{"compound": "hafnium(IV) carbide", "system": "(110)-cut slab, about 10 Å thick", "method": "PBE", "electronic density of states near the Fermi level (within about 0.2 eV) [states/eV per atom]": 0.305}
{"compound": "Au2Al", "system": "(001)-cut slab, about 9 Å thick, with Hg for the outermost Au", "method": "PBEsol", "electronic density of states near the Fermi level (within about 0.2 eV) [states/eV per atom]": 0.384}
{"compound": "ordered Sn0.75Si0.25", "space_group": "I-42d, No. 122", "system": "(110) face, 11.2 Å film", "method": "PBEsol", "electronic density of states near the Fermi level (within about 0.2 eV) [states/eV per atom]": 0.385}
{"compound": "TaMoN2", "space_group": "P63/mmc, No. 194", "method": "rev-vdW-DF2", "electronic density of states near the Fermi level (within about 0.2 eV) [states/eV per atom]": 0.272}
{"compound": "titanium(II) oxide", "space_group": "P-6m2, No. 187", "system": "(11-20) face, 8.4 Å film", "method": "PBEsol", "electronic density of states near the Fermi level (within about 0.2 eV) [states/eV per atom]": 0.756}
{"compound": "elemental potassium", "system": "(001)-cut slab, about 8 Å thick, with Cs for the outermost K", "method": "PBE", "remark": "doubtful", "electronic density of states near the Fermi level (within about 0.2 eV) [states/eV per atom]": 1.159}
{"compound": "ZrMoCN", "space_group": "P3m1, No. 156", "system": "(11-20) face, 4.5 Å film", "method": "LDA", "electronic density of states near the Fermi level (within about 0.2 eV) [states/eV per atom]": 0.879}
{"compound": "PtNi3", "space_group": "C2/m, No. 12", "system": "(100) face, 8.5 Å film", "method": "r2SCAN", "electronic density of states near the Fermi level (within about 0.2 eV) [states/eV per atom]": 0.904, "electron spin polarization in an energy window around EF [%]": -66.17, "highest spin moment of any atom [μ_B]": 0.997}
{"compound": "TiRe", "system": "(010) film, about 9 Å thick ({110} on the underlying cubic axes), with Hf for the outermost Ti", "method": "WC", "electronic density of states near the Fermi level (within about 0.2 eV) [states/eV per atom]": 1.069}
{"compound": "Ta2VCN2", "space_group": "Amm2, No. 38", "method": "rVV10", "electronic density of states near the Fermi level (within about 0.2 eV) [states/eV per atom]": 0.202}
{"compound": "ScAg2", "space_group": "I4/mmm, No. 139", "system": "(001) face, 17.9 Å film", "method": "PBE", "electronic density of states near the Fermi level (within about 0.2 eV) [states/eV per atom]": 0.667}
{"compound": "YAuPb", "space_group": "F-43m", "method": "r2SCAN", "electronic density of states near the Fermi level (within about 0.2 eV) [states/eV per atom]": 0.054}